Calculated properties

r²SCAN+U predicts that K2MnV2O7 (P-421m, #113) has a bulk modulus of 39 GPa.

DFT-r2SCAN gives LaRhPdGe2 (P4/nmm) an energy of formation of -0.93 eV/atom.

r²SCAN+rVV10 predicts that MnFe2B4 (Immm, #71) (nonmagnetic calculation) has a shear modulus of 136 GPa and a Young's modulus of 356 GPa.

r²SCAN+rVV10 predicts that Ba2CaP2 (P21/c) has a volume of 33.1 Å³/atom.

DFT-HSE06 gives Ag2BeSnTe4 (I-4, #82) a calculated least direct gap of 1.19 eV.

DFT-r2SCAN predicts that the tungsten hemiboride(1 0 3) surface (I4/mcm, #140) has a surface energy of 3.45 J/m2.

the RPA on a second structure type (on r²SCAN's orbitals) gives calcium dihydride (Fm-3m, #225) a relative energy of the rutile form by the RPA of 83 meV per atom and an absolute RPA energy difference from the rutile form of 83 meV per atom.

r²SCAN+rVV10 predicts that LaNiSn3 (Cmmm, #65) has an energy of formation of -0.61 eV/atom.

DFT-r2SCAN predicts that NbSiO4 (I41/amd) has a calculated band gap of 0.91 eV.

DFT-r2SCAN gives Ca3AsCl3 (Pm-3m, #221) a bulk modulus of 41 GPa.

DFT-r2SCAN predicts that Mn2SiB2 (P4/mbm) has a bulk modulus of 168 GPa.

DFT-r2SCAN predicts that B2 TiFe has a calculated band gap of 0.00 eV. Experiment gives it a band gap of 0 eV (CsCl type, a metal, no gap).

DFT-r2SCAN gives FeNi5P (P4/mmm) a bulk modulus of 208 GPa.

DFT-r2SCAN predicts that the (010) surface of SrNiPdBi2 (P21/m) (no spin) has a surface energy of 0.63 J/m2.

DFT-HSE06 gives (C5H9N2)(HF2) (P21/m) a calculated band gap of 5.26 eV.

DFT-r2SCAN predicts that La3Ni2B2N3 (I4/mmm, #139) has an energy of formation of -1.15 eV/atom.